First-principles data

When gaseous SnH2(OMe)2⁺ (doublet, cation of: dihydridodimethoxotin) is calculated with ωB97X-D3(BJ), the O-Sn-O angle is 96 degrees.